Simulation summary

compound	system	functional	remark	result
Si vacancy near the interface of HfO2/SiO2 on (110)-oriented Si	0.6 Å into the Si from interface 4, the lower (110) face of Si against SiO2, at a site bonded to 1 O + 3 Si	r²SCAN	one site in one model; the defect moves or rebonds away from this site; includes a wider rearrangement of the stack; not converged with the cell's size; the same calculation in HSE06 missed its lab check	effective correlation energy U (charge +1) -0.56 eV; effective correlation energy U (charge 0) 1.92 eV; effective correlation energy U (charge -1) -0.49 eV
As_Al near the Al2O3/cation-terminated In0.5Ga0.5As(001) interface	1.5 Å into the amorphous Al2O3 from interface 1, the upper cation-terminated (001) face of In0.5Ga0.5As against Al2O3, at a site bonded to 4 O	HISS	one site in one model; includes a wider rearrangement of the stack; not converged with the cell's size; the same calculation in HSE06 missed its lab check	effective correlation energy U (charge -1) -0.01 eV
V_Ga near the interface of SiO2 with the (1-100) face of GaN	GaN side of interface 2, depth 1.5 Å, 4 N first neighbours	HSE	one site in one model; the defect moves or rebonds away from this site; this method missed its lab check	effective correlation energy U (charge +3) 1.24 eV; effective correlation energy U (charge +2) -0.16 eV; effective correlation energy U (charge +1) 0.24 eV; effective correlation energy U (charge 0) 0.42 eV
interstitial O near the interface of amorphous HfO2 on amorphous SiO2	5.0 Å into the amorphous SiO2 from interface 1, bonded to 1 O + 1 Si at charge 0, bonded to 2 Si at charge -2	TASK	one site in one model; the same calculation in HSE06 missed its lab check	effective correlation energy U (charge -1) 0.10 eV